At the HSE06 hybrid DFT level, Li2Ti3VO8 (P4332) (remark: not the ground state) shows a largest single-site spin moment (m_max) of 2.315 Bohr magnetons.
According to MACE-MPA-0 (machine-learned potential), orthorhombic tungsten palladium silicide WPdSi (No. 62) (on the lattice of TiPdSi) has a bulk modulus B_0 of 123 GPa.